an AlₓGa₁₋ₓN (x = 0.1875)/GaN heterostructure on GaN(0001) was studied in HSE06 + SOC (remark: this method failed a lab check: barrier for holes), where its valence-band edge of Al₀.₁₈₇₅Ga₀.₈₁₂₅N above that of GaN equals -0.138 eV.
a film of Pt₂Si(100) (I4/mmm) on Ba₃P₄(110) (Fdd2) was studied in r2SCAN+rVV10 with HSE06 band edges (remark: this method failed a lab check: a barrier's change between two metals on one substrate), where its n-type Schottky barrier height equals 0.309 eV and its p-type Schottky barrier height equals 0.761 eV.
CuGaS₂(110) (I4̄2d) covered by Rb₂PtS₂(001) (Immm) was studied in r2SCAN+rVV10, where its ideal work of separation (W_sep) equals 0.345 J/m², its shortest film–substrate distance equals 3.23 Å and its interface dipole (ID) equals -2.22 eV.
Within r2SCAN+rVV10, Fm-3m Ca(100) on Fm-3m K2Te(110), fit 3 is found to have a shortest film–substrate distance of 3.12 Å and an interface dipole (ID) of 0.874 eV.
TiMo5 (space group C2/m) was studied in r²SCAN, where its modulus of rigidity (G) equals 102 GPa and its Young's modulus equals 270 GPa.
Within r2SCAN+rVV10 with HSE06 band edges, PdS₂/MgAl₂Se₄ bilayer is found to have a conduction-band edge of PdS₂ above that of MgAl₂Se₄ of -0.691 eV.
Within HSE06 + SOC, an InAs₁₋ₓPₓ (x = 0.6875)/InP heterostructure on GaP₀.₂₅Sb₀.₇₅(110) is found to have a conduction-band edge of InP above that of InAs₀.₃₁₂₅P₀.₆₈₇₅ of 0.0941 eV, a valence-band edge of InAs₀.₃₁₂₅P₀.₆₈₇₅ above that of InP of 0.147 eV, a calculated bandgap of InAs₀.₃₁₂₅P₀.₆₈₇₅ of 1.01 eV and a calculated bandgap of InP of 1.25 eV.
a CuAlSe₂(110) (I4̄2d)/AlAs(110) (F4̄3m) heterostructure was studied in r2SCAN+rVV10 with HSE06 band edges, where its valence-band edge of CuAlSe₂ above that of AlAs equals -0.219 eV and its conduction-band edge of CuAlSe₂ above that of AlAs equals 0.110 eV.
β-Ga2O3/β-Al1.25In0.25Ga0.5O3 on β-Ga2O3(−201) was studied in a dielectric-dependent hybrid + SOC (remark: this method failed a lab check: barrier for holes), where its valence-band edge of β-Ga₂O₃ above that of β-Al₁.₂₅In₀.₂₅Ga₀.₅O₃ equals 0.130 eV.
InSb(110) (F4̄3m) covered by SrTl(110) (Pm3̄m) was studied in r2SCAN+rVV10, where its shortest film–substrate distance equals 3.01 Å and its interface dipole (ID) equals -1.03 eV.
Within r2SCAN+rVV10, YB₂(101̄0) (P6/mmm) covered by Sn(101) (I4₁/amd) is found to have an ideal work of separation (W_sep) of 2.21 J/m², a shortest film–substrate distance of 2.27 Å and a work function of Sn minus that of YB₂ of -0.714 eV.
Within HSE, TlInS₂ (thallium indium disulfide) (space group R3̄m) is found to have a Nv*K* for holes (HSE06) of 4.2, a hole mass mh along the lowest-mass direction with the HSE06 hybrid functional of 0.14 m₀, a maximum effective mass of holes over all directions with the HSE06 hybrid functional of 1.91 m₀, a minimum same-k energy spacing between the topmost valence band and the next near the valence band maximum in HSE06 of 1.03 eV, an assured HSE06 complexity factor for holes of 4.2 and an assured HSE06 hole DOS effective mass of 0.94 m₀.